Within AM05, rhombohedral AlN₂Sc (R-3m) (+3% axial strain in the [11-20] direction) is found to have a theoretical direct gap Eg,dir of 2.436 eV. Within DFT-r2SCAN, hcp La (-0.8% biaxial strain parallel to (0001)) is found to have an electronic density of states near the Fermi level (within about 0.2 eV) of 1.866 states/eV per atom, a Fermi velocity averaged over the Fermi surface of 3.601 10⁵ m/s, an E(ε) − E(0) of 0.821 meV per atom and an avg. in-plane stress (+ = tension) of -0.404 GPa. tetragonal Sb₂SnZn (I-42d) (at 4 GPa) was studied in MACE-MPA-0 (machine-learned potential) (remark: without LO-TO splitting), where its highest Γ-point phonon frequency equals 221 1/cm. Within DFT-r2SCAN, cubic perovskite BaO₃Ti (-1.6% axial strain in the [110] direction) is found to have a theoretical bandgap energy of 2.13 eV. As measured, unstrained BaO3Ti (Pm-3m) has a band gap of 3.41 eV (thermal gap from high-temperature equilibrium conductivity (above 600 C), conductivity minimum vs PO2).